{"formula": "ZnO", "case": "F substituting for O complexed with N substituting for O, charge +1, Cs symmetry, local vibrational mode: the only one", "xc": "DFT (r2SCAN)", "remark": "its lab check passed, but had no case like this", "isotope shift of the harmonic wavenumber (¹⁵N in place of ¹⁴N at the defect's N) [cm-1]": -18.4}
{"formula": "bare Ir(111)", "case": "ordered monolayer of the sulfonic acid C4H10O3S (R-SO3H → RSO3* + ½ H2, R = butyl), 4.49 molecules per nm², 2 per cell", "xc": "r²SCAN+rVV10 on rev-vdW-DF2 geometries", "remark": "not checked against measurements", "work function of the uncoated surface [eV]": 5.64}
{"formula": "the reaction Al(CH3)2Cl* → Al(CH3)Cl* + CH3* on Al-terminated RuAl(100) precovered with 6.5 CH3 per nm²", "case": "1.07 nm² cell", "xc": "RPBE//rev-vdW-DF2", "remark": "an adsorbed state may be short-lived; the saddle has no imaginary mode on a rigid slab; the layer rearranges into a higher form than its reference, and a lower one may exist; the reactant is unbound in this method, so this means little", "activation barrier from the adsorbed reactant [eV]": 2.78}
{"formula": "AlAs (space group F-43m) doped with Zn to 1.4×10²¹ cm⁻³ (6.25% substitution of Al)", "case": "neutral dopants in a periodic supercell, undoped r2SCAN lattice parameters, without SOC", "xc": "LAK on r²SCAN geometries", "remark": "not checked against measurements", "Fermi level below the valence band edge (undoped host with as many holes in rigid bands) [eV]": 0.231, "density of states at the Fermi level (undoped host with as many holes in rigid bands) [per eV per cm³]": 8.9e+21}
{"formula": "C at the Ir(111)/TaN(0001) coincidence interface with N-terminated WC-type TaN", "case": "area per solute 1.02 nm², supercell with 16:13 surface cells, rotation angle 13.9°, in-plane strains in TaN of 2.7% and 2.7%", "xc": "DFT (PBEsol)", "remark": "the same calculation in r2SCAN missed its lab check; an idealized interface, with no sites tried inside the TaN; the fracture surfaces are metastable", "Rice-Wang change in the work of separation per solute atom (negative if embrittling) (solute on the Ir fracture surface) [eV]": -1.16}
{"formula": "As on Ga's site with added H near the interface of Al2O3 on As-terminated In0.5Ga0.5As(001)", "case": "2.3 Å into the In0.5Ga0.5As from interface 1, the upper As-terminated (001) face of In0.5Ga0.5As against Al2O3", "xc": "DFT (r2SCAN)", "remark": "one site in one model; shallow levels aren't counted", "stable charge across the gap of In0.5Ga0.5As [e]": 1}
{"formula": "substitutional P_Si near the interface of HfO2 with an Si(001) substrate", "case": "at a depth of 0.4 Å in Si, measured from interface 1 between its upper (001) face and HfO2", "xc": "hybrid DFT (HSE06)", "remark": "one site in one model; a metastable level; this method missed its lab check", "transition level above valence band of Si (0/-1) [eV]": 0.21}
{"formula": "LiF", "sg": "#225", "case": "cleavage along the (210) plane, cleaved between atomic layers 0.89 Å apart, each surface terminated by both Li and F", "xc": "DFT (r2SCAN)", "remark": "on a k-mesh that may miss the band edges", "theoretical band gap (at a rigid opening of 0.15 Å) [eV]": 10.14, "theoretical band gap (at a rigid opening of 0.3 Å) [eV]": 9.85, "theoretical band gap (at a rigid opening of 0.45 Å) [eV]": 9.49, "theoretical band gap (at a rigid opening of 0.51 Å) [eV]": 9.34, "theoretical band gap (at a rigid opening of 0.6 Å) [eV]": 9.10, "theoretical band gap (at a rigid opening of 0.8 Å) [eV]": 8.61}
{"formula": "Cl-terminated m-HfO2(-111) (9.2 Cl nm⁻²)", "case": "reaction Hf(CH3COO)3* + Cl* → Hf vacancy + HfCl(CH3COO)3(g) at a top Hf atom (originally bonded to 4 O and 3 Cl), A = 1.31 nm² per surface cell", "xc": "r²SCAN+rVV10", "remark": "not checked against measurements; includes the strain of a crowded layer; may include a rearrangement of the surface", "desorption energy of the etch product [eV]": 3.48}
{"formula": "the gas-phase ligand exchange PtF6 + SiCl4 → PtClF5 + SiCl3F", "xc": "ωB97X-D3(BJ)", "Pt-F distance (reacting bond in the first reactant) [Å]": 1.82, "Pt-F Mayer bond order (reacting bond in the first reactant)": 0.93, "Hirshfeld charge on the Pt in the first reactant [e]": 1.05, "Si-Cl distance (reacting bond in the second reactant) [Å]": 2.02, "Si-Cl Mayer bond order (reacting bond in the second reactant)": 1.25, "Hirshfeld charge on the Si in the second reactant [e]": 0.34}
{"formula": "InP", "case": "Se substituting for P complexed with the P vacancy, charge +1, spin 1/2, about C1 symmetry, nucleus: Se with 4 In at 2.67 to 3.10 Å, part of the defect, 6.17 Å from the atom with the most spin", "xc": "r²SCAN on HSE06 geometries", "remark": "this charge is never the stable one", "net spin on the atom (in its Voronoi cell) [electrons]": 0.017}
{"formula": "oxygen vacancy with an added nitrogen atom near the interface of monoclinic HfO2(001) deposited on amorphous SiO2", "case": "d = 0.8 Å from interface 2 into m-HfO2", "xc": "TASK", "remark": "one site in one model; the passivant doesn't stay bonded at the defect; includes a wider rearrangement of the stack; the same calculation in HSE06 missed its lab check", "transition level above valence band of monoclinic HfO2 (+5/+4) [eV]": 0.21}